Calculated properties

In2Ba3O6 (I4/mmm)
functional: r2SCAN
mean on site force constant (Ba): 97 N/m
mean on site force constant (In): 283 N/m
mean on site force constant (O): 124 N/m

Rb6OBr4 (R-3c), at 300 K
functional: r2SCAN+rVV10
median free path (heat carriers): 6.9 nm
median speed (heat carriers): 1.4 km/s
median lifetime (heat carriers): 4.4 ps

PtSiSb (P21/c)
functional: r2SCAN
mean on site force constant (Pt): 227 N/m
mean on site force constant (Si): 180 N/m
mean on site force constant (Sb): 177 N/m

Mn3AlC (Pm-3m)
functional: r2SCAN
mean phonon frequency (Mn): 204 cm-1
mean phonon frequency (Al): 236 cm-1
mean phonon frequency (C): 599 cm-1

UCsO3F (P21/m)
functional: r2SCAN
highest phonon frequency: 888 cm-1
highest longitudinal phonon frequency at gamma: 888 cm-1
mean phonon frequency: 269 cm-1
Debye temperature of the mean phonon frequency: 516 K
widest phonon gap: 154 cm-1
zero point energy: 50.0 meV/atom

Mg4P6ON12 (I-43m)
functional: r2SCAN
highest polar longitudinal frequency: 1178 cm-1

ZnCaF4 (I41/a), holes
functional: HSE06 with spin–orbit coupling
remark: The holes are so heavy that they may hop rather than move in bands, which the calculation assumes
Seebeck coefficient at 300 K (doping 1e+18 per cm³): 780 μV/K
Seebeck coefficient at 300 K (doping 1e+19 per cm³): 582 μV/K
Seebeck coefficient at 300 K (doping 1e+20 per cm³): 387 μV/K
Seebeck coefficient at 300 K (doping 1e+21 per cm³): 207 μV/K

In2GaAs3 (I-4m2), at 600 K
functional: r2SCAN+rVV10
lattice thermal conductivity (a): 7.8 W/(m K)
lattice thermal conductivity (b): 7.8 W/(m K)
lattice thermal conductivity (c): 5.9 W/(m K)